Simulation summary

We ran B3LYP-D4/C-PCM on the aqueous cleavage of the Si-As bond of SiH2(OH)-AsH2 (a cluster model of arsenic-doped silicon) by water (helped by H3PO4) (extra explicit H2O: 3, etchant: 1 mol/L, pathway: direct, no adduct) (remark: this method missed its lab check) and found that its Gibbs free energy increase at 25 °C between the two points that define the ωB97M-V barrier is 61.2 kJ mol⁻¹. We ran B3LYP-D4/C-PCM on the wet-etch step in which aqueous HF₂⁻ breaks the Al-N bond of the AlN cluster model AlF₂(H₂O)-NHAl(OH)₂(H₂O) (explicit solvation by 3 further H2O, 1 mol dm⁻³ etchant, mechanism in which the metal first coordinates the new ligand) (remark: this method missed its lab check; the metal has fewer neighbors than in many solids, so may react far more easily than its film; the metal may hold too few waters; ωB97M-V's barriers on metals are below measured ones; forms with a further bridge, which can be much lower, were left out) and found that its Gibbs free energy increase at 25 °C between the two points that define the ωB97M-V barrier is 39.1 kJ mol⁻¹. We ran B3LYP-D4/C-PCM on the aqueous cleavage of the Si-C bond of SiH-CH2 at a corner of the cage Si4(CH2)6, whose other corners bear H (a cluster model of SiC) by water (associative reaction in pure water with 3 more waters included explicitly) (remark: this method missed its lab check) and found that its Gibbs free energy increase at 25 °C between the two points that define the ωB97M-V barrier is 238.8 kJ mol⁻¹. We ran B3LYP-D4/C-PCM on HF attack on a WO₂(OH)-OWO₂OH cluster representing WO₃ with W–O bond rupture in aqueous medium (explicit solvation by 6 further H2O, 1 mol dm⁻³ etchant, mechanism in which the metal first coordinates the new ligand) (remark: this method missed its lab check; the metal has fewer neighbors than in many solids, so may react far more easily than its film; the metal may hold too few waters; ωB97M-V's barriers on metals are below measured ones; forms with a further bridge, which can be much lower, were left out) and found that its Gibbs free energy increase at 25 °C between the two points that define the ωB97M-V barrier is 57.5 kJ mol⁻¹. When the wet-etch step in which aqueous HF₂⁻ breaks the Si-O bond of the SiO₂ cluster model Si(OH)₃-OSi(OH)F₂ (associative pathway, 3 additional explicit waters, etchant concentration 1 mol/L) is calculated with B3LYP-D4/C-PCM (remark: this method missed its lab check), the Gibbs free energy increase at 25 °C between the two points that define the ωB97M-V barrier is 53.2 kJ mol⁻¹. When aqueous Si–Si hydrolysis of the silicon model cluster SiH(SiH₃)₂–SiH₃ (associative reaction in pure water with 6 more waters included explicitly) is calculated with B3LYP-D4/C-PCM (remark: this method missed its lab check), the Gibbs free energy increase at 25 °C between the two points that define the ωB97M-V barrier is 148.1 kJ mol⁻¹. When the wet-etch step in which aqueous HF₂⁻ breaks the Sn-O bond of the SnO₂ cluster model Sn(OH)₃-OSn(OH)₃ (explicit solvation by 3 further H2O, 1 mol dm⁻³ etchant, mechanism in which the metal first coordinates the new ligand) is calculated with B3LYP-D4/C-PCM (remark: this method missed its lab check; the metal has fewer neighbors than in many solids, so may react far more easily than its film; the metal may hold too few waters; ωB97M-V's barriers on metals are below measured ones; forms with a further bridge, which can be much lower, were left out), the Gibbs free energy increase at 25 °C between the two points that define the ωB97M-V barrier is 55.1 kJ mol⁻¹. We ran B3LYP-D4/C-PCM on In–Sb oxidation by Br₂(aq) in InSb modeled as the In(OH)₂(H₂O)-SbH₂ cluster (explicit solvation by 3 extra waters, 1 molar etchant, oxidation in more than one elementary step) (remark: this method missed its lab check; the metal has fewer neighbors than in many solids, so may react far more easily than its film; the metal may hold too few waters; ωB97M-V's barriers on metals are below measured ones) and found that its Gibbs free energy increase at 25 °C between the two points that define the ωB97M-V barrier is 21.2 kJ mol⁻¹. When the aqueous cleavage of the Si-P bond of Si(OH)3-PH2 (a cluster model of phosphorus-doped silicon) by HF2⁻ (3 further explicit waters, etchant at 1 mol/L, associative path) is calculated with B3LYP-D4/C-PCM (remark: this method missed its lab check), the Gibbs free energy increase at 25 °C between the two points that define the ωB97M-V barrier is 52.7 kJ mol⁻¹. When the aqueous cleavage of the In-N bond of In(NH2)2(NH3)-NHIn(NH2)2(NH3) (a cluster model of InN) by F⁻ (3 further explicit waters, etchant at 1 mol/L, a path on which the metal first binds the new group) is calculated with B3LYP-D4/C-PCM (remark: this method missed its lab check; the metal has fewer neighbors than in many solids, so may react far more easily than its film; the metal may hold too few waters; ωB97M-V's barriers on metals are below measured ones; forms with a further bridge, which can be much lower, were left out), the Gibbs free energy increase at 25 °C between the two points that define the ωB97M-V barrier is 55.6 kJ mol⁻¹. We ran B3LYP-D4/C-PCM on the aqueous oxidation of the Si-Si bond of Si(OSiH3)(SiH3)2-SiH3 (a cluster model of silicon under its native oxide) by HO2⁻ (explicit solvation by 3 extra waters, 1 molar etchant, oxidation in more than one elementary step) (remark: this method missed its lab check) and found that its Gibbs free energy increase at 25 °C between the two points that define the ωB97M-V barrier is 9.1 kJ mol⁻¹. When the aqueous cleavage of the Ta-O bond of TaO(OH)2-OTaO(OH)2 (a cluster model of Ta2O5) by HF2⁻ (3 further explicit waters, etchant at 1 mol/L, a path on which the metal first binds the new group) is calculated with B3LYP-D4/C-PCM (remark: this method missed its lab check; the metal has fewer neighbors than in many solids, so may react far more easily than its film; the metal may hold too few waters; ωB97M-V's barriers on metals are below measured ones; forms with a further bridge, which can be much lower, were left out), the Gibbs free energy increase at 25 °C between the two points that define the ωB97M-V barrier is 63.0 kJ mol⁻¹. When the cleavage of the Si-N bond in SiF₃-N(SiH₃)₂ (a Si3N4 model cluster) by aqueous F⁻ (associative pathway, 4 additional explicit waters, etchant concentration 1 mol/L) is calculated with B3LYP-D4/C-PCM (remark: this method missed its lab check; ωB97M-V's Si-N barriers are far below those from measured etch rates), the Gibbs free energy increase at 25 °C between the two points that define the ωB97M-V barrier is 50.7 kJ mol⁻¹. When the wet-etch step in which aqueous F⁻ breaks the Si-O bond of the SiO₂ cluster model Si(OH)F₂-OSiH₃ (associative pathway, 4 additional explicit waters, etchant concentration 1 mol/L) is calculated with B3LYP-D4/C-PCM (remark: this method missed its lab check), the Gibbs free energy increase at 25 °C between the two points that define the ωB97M-V barrier is 58.2 kJ mol⁻¹. When the aqueous cleavage of the Si-Sb bond of SiH2(OH)-SbH2 (a cluster model of antimony-doped silicon) by water (helped by NH3) (associative pathway, 3 additional explicit waters, etchant concentration 1 mol/L) is calculated with B3LYP-D4/C-PCM (remark: this method missed its lab check), the Gibbs free energy increase at 25 °C between the two points that define the ωB97M-V barrier is 64.1 kJ mol⁻¹. We ran B3LYP-D4/C-PCM on the aqueous-phase hydrolysis of the In-P linkage by H₃O⁺ in the In(OH)₂(H₂O)-PH₂ cluster representing InP (1 extra explicit H2O, etchant concentration 1 mol/L, hydrolytic mechanism) (remark: this method missed its lab check; the metal has fewer neighbors than in many solids, so may react far more easily than its film; the metal may hold too few waters; with so few waters the barrier may be far off; ωB97M-V's barriers on metals are below measured ones) and found that its Gibbs free energy increase at 25 °C between the two points that define the ωB97M-V barrier is 95.1 kJ mol⁻¹.